At the r²SCAN level, La6PtAu2N (lanthanum platinum gold nitride) (P21/c, no. 14) shows a Vzz(Au) of -15.2 ×10²¹ V/m², an EFG asymmetry parameter η at the Au site of 0.96, a magnitude of the Au quadrupole coupling constant of 202 MHz and a highest Au NQR frequency of 115 MHz.

According to r²SCAN, the Ti-Pd-Pt-Zn compound TiPdPtZn (I-4m2, no. 119) has a magnitude of the Pd quadrupole coupling constant of 22.3 MHz, a highest Pd NQR frequency of 6.70 MHz, a Vzz(Pt) of -8.34 ×10²¹ V/m² and an EFG asymmetry parameter η at the Pt site of 0.00.